In₂GaAs₂Sb (Imm2, no. 44) | r2SCAN | unit-cell parameter a 4.330 angstrom | b-axis lattice constant 12.91 angstrom | c-axis length 6.129 angstrom | theoretical density 5.536 g/cc | ⟨dNN⟩ 2.556 angstrom | minimum atomic pair distance r_min 2.464 angstrom
In2Ga2S3Se (P3m1), Br substituting for S (site 3 of 3), 1 in 12 | PBE+D3(BJ) | unit-cell parameter a 3.781 angstrom | c-axis length 16.09 angstrom | mean dopant–neighbour distance over the 3 closest atoms 2.784 angstrom | relative variation of the volume per atom 0.956 %
Al₂SeS (P6₃mc, no. 186) | PBEsol+D3(BJ) | atomic volume 22.0 Å³/atom
theta-Al₂O₃(100), 11.6 Å film | PBEsol | VBM depth below vacuum 6.99 eV
NiCo2S4 (I41/amd), Pb substituting for Co, 1 in 8 | PBE | D(E) averaged from about 0.4 eV below to about 0.4 eV above EF 0.638 states/eV per atom
InGa₂AsSb₂(112̄0) (P3m1, no. 156), 6.5 Å film | PBE+D4 | VBM depth below vacuum 4.58 eV
ε-GaTe, free-standing 2D crystal, 1 layer | LDA | cleavage energy Ecl 0.16 J/m2
orthorhombic SnS (Pnma, no. 62), free-standing 2D crystal, 2 layers | HSE06@PBE | calculated minimum direct energy gap 1.883 eV; vs experiment: bulk SnS (orthorhombic, Pnma): smallest direct gap 1.3 eV (approximate)
MnP-type NiSi (Pnma, no. 62), substitutional Au impurity at the Ni site, 12.5% Au | rev-vdW-DF2 | D(E) averaged from about 0.4 eV below to about 0.4 eV above EF 0.327 states/eV per atom
Na₆AsPS₈ (P4̄, no. 81), neutral Na-site vacancy (site 3 of 4), 32-atom cell, from the pure elements | PET-OMat-S (machine-learned potential) | formation energy 2.60 eV
hexagonal TiB₂ | PBEsol | D(E) averaged from about 0.4 eV below to about 0.4 eV above EF 0.125 states/eV per atom
Bi₂O₂BrCl (Imma, no. 74), free-standing 2D crystal, 1 layer | PBE+D3(BJ) | cleavage energy Ecl 0.35 J/m2
TaWS₂Se₂ (P6̄m2, no. 187), substitutional Bi impurity at the Ta site, 1 in 4 | optB88-vdW | substitution energy 4.90 eV
GaAlAsSb(112̄0) (P3m1, no. 156), 4.2 Å film | PBEsol | calculated energy gap 1.58 eV
Pt₂GeSi (P2₁/m, no. 11) | PET-OMAD-S (machine-learned potential) | bulk elastic modulus 171 GPa
CuGa2SiN4 (P-6m2), neutral Si vacancy, 32-atom cell, from the pure elements | TPSS (remark: doubtful: it includes the strain energy of another functional's geometry) | formation energy 7.85 eV
SnSiC2 (P-4m2) | MACE-MPA-0 (machine-learned potential) | atomic volume 13.3 Å³/atom
C40 WSi₂, neutral W-site vacancy, 27-atom cell | PBEsol | mean radial displacement of the defect's first coordination shell (positive outward) -0.060 angstrom | maximum displacement of a host atom from its unrelaxed position 0.124 angstrom
Sn3GeN2Br2, sheet | PBE | calculated energy gap 0.77 eV
SnS₂ (Fd3̄m, no. 227) | PBE | unit-cell parameter a 10.55 angstrom
chalcopyrite CuInTe₂(110), 4.3 Å film | HSE06 | VBM depth below vacuum 5.25 eV
Al₅P₂As₂Sb (Imm2, no. 44), neutral antisite Sb on the Al sublattice (next to 4 As), 30-atom cell | r2SCAN | mean radial displacement of the defect's first coordination shell (positive outward) 0.291 angstrom | maximum displacement of a host atom from its unrelaxed position 0.325 angstrom
InGaAlSb3 (Imm2) | HSE06@PBE | calculated minimum direct energy gap 0.894 eV
Zn₂SnSiO₆ (R3, no. 146), substitutional In impurity at the Zn site (3-fold site), 1 in 8 | r2SCAN | substitution energy 1.84 eV
CoNiAl₂(110) (P4/mmm, no. 123), 7.9 Å film | LDA | D(E) averaged from about 0.2 eV below to about 0.2 eV above EF 0.585 states/eV per atom
Ta5NbC6 (C2/m) | PET-OMAD-S (machine-learned potential) | VRH shear modulus G 153.5 GPa | modulus of elasticity (Hill average) 393.8 GPa | Poisson's ratio (Hill) 0.282 | polycrystalline P-wave velocity 6.123 km s⁻¹ | S-wave velocity of the polycrystalline material 3.371 km s⁻¹ | Debye temperature from elastic wave velocities 503.6 K
Al₇P₆As (Cm, no. 8), neutral Al-site vacancy (site 4 of 7), 42-atom cell | PBEsol | mean radial displacement of the defect's first coordination shell (positive outward) -0.224 angstrom | maximum displacement of a host atom from its unrelaxed position 0.441 angstrom
Ga4Te3S (P3m1), neutral S-on-Te antisite (site 2 of 3), 32-atom cell | HSE06@PBE | calculated width of the largest electronic gap close to EF 0.540 eV | calculated E_LUMO − E_HOMO 0.540 eV
W₂MoReS₈ (Pm, no. 6), free-standing 2D crystal, 1 layer | rev-vdW-DF2 | formation enthalpy -0.82 eV/atom
MgCdZnS₃ (P3m1, no. 156), substitutional Ga impurity at the Cd site (site 2 of 2), 1 in 6 | PBE (remark: doubtful) | mean dopant–neighbour distance over the 4 closest atoms 2.430 angstrom
phenacite-type Ge₃N₄ | PBE+D3 | calculated minimum direct energy gap 1.863 eV
GeSc₂TeS₃ (Imm2, no. 44) | PW91 (remark: doubtful: it includes the strain energy of another functional's geometry) | alloy formation enthalpy from the I4̄m2 parent compounds GeSc₂Te₄ and GeSc₂S₄ 94.09 meV/atom